Computed values

When SmRuGe [P4/nmm] is calculated with DFT-r2SCAN, the DOS within ~0.4 eV of E$_F$ is 1.340 states/eV per atom, the near-E$_F$ spin polarization is 72.91 % and the largest local spin magnetic moment μ$_{spin}$ is 5.389 μ_B.
We ran HSE12 on the (11$\bar{2}$0) face of lutetium oxyselenide [P$\bar{3}$m1, no. 164] (7.4 Å film) and found that its ionization potential is 5.16 eV.
When the (100) face of ThIrSi$_3$ [I4mm, no. 107] (8.5 Å film) is calculated with HSEsol, the calculated bandgap energy is 0.00 eV. Experiment gives bulk ThIrSi3 (tI10, I4mm) a band gap of 0 eV (a metal, no gap).
When a neutral yttrium-on-scandium antisite (Y$_{\mathrm{Sc}}$) (site 2 of 2) in YScN$_2$ [P2/m, no. 10] (24-atom cell) is calculated with DFT-r2SCAN, the average displacement of first-nearest-neighbor atoms away from the defect site is 0.059 angstrom and the displacement d$_{max}$ of the most displaced host atom is 0.065 angstrom.
We ran HSE06+D3 on a 2D sheet of ScInS$_3$ [Cmc2$_1$, no. 36] (2 layers) and found that its calculated bandgap energy is 3.00 eV.
We ran DFT-PBEsol on Mg$_3$Zn$_{18}$S$_9$PTe$_{11}$ [Cm, no. 8] and found that its calculated maximum gap around the Fermi energy is 1.039 eV and its calculated highest occupied to lowest unoccupied eigenvalue gap is 0.000 eV.
We ran DFT (LDA) on a neutral oxygen vacancy defect (Vac$_{\mathrm{O}}$) (site 4 of 4) in BaPbSn$_2$O$_6$ [Pmm2, no. 25] (40-atom cell) and found that its calculated maximum gap around the Fermi energy is 0.670 eV and its calculated highest occupied to lowest unoccupied eigenvalue gap is 0.670 eV.
When a neutral hafnium vacancy defect (Vac$_{\mathrm{Hf}}$) in HfSeH$_2$ [R3m, no. 160] (32-atom cell, from the pure elements) is calculated with DFT-r2SCAN, the defect formation enthalpy ΔH$_f$ is 6.53 eV.